Q: What does r2SCAN with HSE06 band edges give for Ru replacing Zn (RuZn) in ordered Mg0.125Zn0.875Se (#216) (chemically ordered alloy, 4b site, 4 Se neighbors, mean bond length 2.47 Å)?
A: The highest stable charge is 2 e and the lowest stable charge is -1 e.